DFT results

Within RPBE, S diffusion along the Σ5 (210)[001] symmetric tilt grain boundary in fcc Ir (remark: the same calculation in r2SCAN missed its lab check) is found to have a S_Ir–V_Ir pair migration barrier along [001] of 1.53 eV, a S_Ir–V_Ir pair migration barrier along [1-20] of 1.78 eV, a migration energy of the S interstitial or interstitialcy along [001] of 1.10 eV and a migration energy of the S interstitial or interstitialcy along [1-20] of 1.39 eV.